Simulation summary

Task: estimate the LDA + Landauer transport result for Mo at the Σ5 (310)[001] symmetric tilt grain boundary in fcc Cu (substituting for Cu, 1.24 solute atoms per nm²) (remark: the same calculation in r2SCAN missed its lab check on pure metals' clean boundaries; what a magnetic solute adds depends strongly on the functional; the functionals differ on the solute's moment; may not be converged; its magnetic state is unsure).
Answer: solute-induced increase in specific grain boundary resistance 0.267 fΩ m², resistance–area product (RA) 0.415 fΩ m², mean electron reflection probability 32.2 % and G/A (Landauer) 0.7771 ×10¹⁵ S/m²

Task: estimate the DFT-r2SCAN result for melt-quenched TiN thin film on MnP-type RhSi(010) (44 atoms/nm² layer, averaged over 2 samples, 142 Å² surface cell) (remark: not checked against measurements; a learned potential made the layer; so thin a layer can crystallize, which makes the result depend on the cell).
Answer: fraction of reflected electrons with conserved in-plane wavevector 0.61 and interband share of electron reflection 0.59

Task: estimate the harmonic transition-state theory on r2SCAN+rVV10//rev-vdW-DF2 result for the reaction Ti(CH3)2* → Ti(CH2)(CH3)* + H* on Si-terminated C49-TiSi2(021) (axes a < c < b) (remark: the same calculation in rev-vdW-DF2 missed its lab check on barriers; the barrier may be far too high, as the path may not begin at the reactant's lowest pose).
Answer: lg(k_rev/s⁻¹) at 300 °C, site-normalised, unit coverages 2.9

Task: estimate the r2SCAN+rVV10 result for the reaction BuSH → SBu* + H* (by S-H scission, opening one of the surface's Si-O bonds; BuSH = butanethiol) on hydroxylated α-cristobalite SiO2(101) (4.9 single silanols/nm²) (1.63 nm² supercell).
Answer: q_Bader of the reacting Si atom at the transition state 3.25 e, q_Bader of the reacting O atom at the transition state -1.55 e, q_Bader of the reacting S atom at the transition state -0.62 e and q_Bader of the reacting H atom at the transition state 0.54 e

Q: What does ωB97M-V/SMD//B3LYP-D4 with no outer waters give for the binding of C6H4O2²⁻ to [Cr(H2O)6]³⁺ in water to give [Cr(C6H4O2)(H2O)4]⁺ and 2 H2O (ligand, in any protonation state: catecholate) (remark: this method missed its lab check; the method's mean absolute error on like measurements is 8.1 log units)?
A: The binding constant expressed as log10 K at 25 °C is 46.1 and the ΔG°_rxn(25 °C) is -263.2 kJ mol⁻¹.

Task: estimate the r2SCAN ΔSCF on r2SCAN+rVV10 geometries result for a surface Ru atom (bonded to 6 Al and 4 Ru, and to F and Si of the adsorbate; level with the adsorbate-free surface's top heavy atom) beside intact adsorbed SiF4 on clean RuAl(110) (surface concentration Γ = 1.00 nm⁻²) (remark: its lab check passed, but had no case like this; partly dissociated, with a bond stretched by over 18%; at best metastable, as a reacted form is lower).
Answer: Ru 3d5/2 BE shift from the substrate signal -0.10 eV, initial-state contribution to the substrate-referenced ruthenium 3d5/2 binding-energy shift 0.02 eV and final-state term of ΔE_B(Ru 3d5/2) relative to the substrate peak -0.12 eV

Task: estimate the r2SCAN+rVV10 result for the reaction Si-C + NH3 → Si-NH2 + H-C of one molecule with one Si-C bond in hydrogenated amorphous silicon carbonitride (SiCN:H) with 39% H (modelled as Si36N22C28H54) (at one 1.96 Å bond picked for a low transition state, with the attacked Si bonded to 1 N and 3 C, and the leaving C to 1 H and 3 Si at angles of 102°, 111° and 121° to the bond) (remark: not checked against measurements; the glass is a bond-switching model).
Answer: pre-reaction complex (PRC) formation energy from the free gas molecule and the empty glass host -0.38 eV

Q: What does r2SCAN+rVV10//rev-vdW-DF2 give for the loss of one H atom from adsorbed (CH3)3CNH2 to the Mo(110) surface, leaving CH3C(CH2)(CH3)NH2* and H*, at a PF3 precoverage of 3.6 per nm² (surface cell area 1.12 nm²) (remark: the same calculation in rev-vdW-DF2 missed its lab check on clean surfaces' barriers; any barrier to entering the layer is left out)?
A: The E_TS relative to the gas-phase reactant is -1.23 eV.